Task: estimate the r2SCAN result for Sb_As (site 3 of 3) in Ga₇P₂As₅ [I4̄m2, no. 119] (1 of 10 replaced).
Answer: a 3.988 Å, lattice parameter c 39.45 Å, mean dopant-site bond length (CN = 4) 2.578 Å and relative change in mean atomic volume 1.807 %

Task: estimate the HISS result for a neutral Pd-on-Bi antisite in ZrPd6Bi [P4/mmm] (32-atom cell).
Answer: DOS near E_F (about ±0.4 eV) 0.255 states/eV per atom

Q: What does PET-OMat-S (machine-learned potential) give for a neutral Ni vacancy (site 2 of 3) in ZrNi5Al4 [P4/mmm] (40-atom cell, from the pure elements)?
A: The ΔE_f is 1.5 eV.

Task: estimate the TM result for PtAu₂ [P3̄m1, no. 164].
Answer: calculated band gap 0.0 eV

Q: What does LDA give for Mg₄Ga₂N [I4₁/amd, no. 141] (remark: doubtful: it includes the strain energy of another functional's geometry)?
A: The E_f is -0.4 eV atom⁻¹.

Task: estimate the r2SCAN result for Pd_Ag in Ca₂Ag₂Al₃ [C2/m, no. 12] (1 of 12 replaced).
Answer: a 10.62 Å, cell parameter along the b axis 4.441 Å, lattice parameter c 7.080 Å, mean dopant-site bond length (CN = 10) 2.873 Å and relative change in mean atomic volume -0.326 %

Q: What does r2SCAN+D3(BJ) give for neutral B_S in Nb₄B₂SnS [P6̄m2, no. 187] (32-atom simulation cell) (remark: doubtful: the average over energy may be far from the value at the Fermi level itself, and can even change the other way)?
A: The DOS near E_F (about ±0.4 eV) is 0.380 states/eV per atom.

Q: What does r2SCAN-L give for neutral V_Re (site 2 of 2) in Mo₃Re₂S₁₀ [Cm, no. 8] (30-atom simulation cell) (remark: doubtful: the average over energy may be far from the value at the Fermi level itself, and can even change the other way)?
A: The DOS near E_F (about ±0.4 eV) is 0.310 states/eV per atom.